Simulation summary

* BeCdSnPbAs$_{4}$ in I$\bar{4}$: TPSS ΔH$_{mix}$ relative to BeCdSn$_{2}$As$_{4}$ (I$\bar{4}$2m) and BeCdPb$_{2}$As$_{4}$ (I$\bar{4}$2m) -0.283 meV atom⁻¹